First-principles data

InGaZnO<sub>4</sub> in a low-density amorphous state at 5.24 g/cm³, H atom (of a hydroxyl; nearest O at 0.968 and 2.52 Å; its O has Zn at 2.04 Å (which has 4 O), Zn at 2.18 Å (5 O), In at 2.24 Å (5 O)) at interstitial H (charge -1; as a hydroxyl; nearest metals Zn at 2.5 Å, In at 2.7 Å, Zn at 2.7 Å, Ga at 3.0 Å and Zn at 3.2 Å) by LAK on r²SCAN geometries (remark: such values missed their lab check, which had only other elements; a learned potential made the glass; metals trap two of the electrons, and in HSE06 such forms are almost never as stable as charge +1; includes a lasting rearrangement of the glass) → C_Q(²H) 0.302 MHz, quadrupole asymmetry parameter η 0.02